Computed values

DFT-r2SCAN run on Hf2PtGe in P2_1/m finished: shortest center-to-vertex distance in the Ge coordination polyhedron = 2.609 Å, maximum distance from Ge to its first-shell neighbors = 3.073 Å
DFT-r2SCAN run on Pd8AuGe2 in C2/m finished: shortest center-to-vertex distance in the Ge coordination polyhedron = 2.428 Å, maximum distance from Ge to its first-shell neighbors = 2.709 Å
DFT-HSE06 run on Ge2TeS3 in C2 finished: shortest center-to-vertex distance in the Ge coordination polyhedron = 2.231 Å, maximum distance from Ge to its first-shell neighbors = 2.239 Å
DFT-PBEsol run on CGeSi3 in C2/m finished: shortest center-to-vertex distance in the Ge coordination polyhedron = 2.078 Å, maximum distance from Ge to its first-shell neighbors = 2.078 Å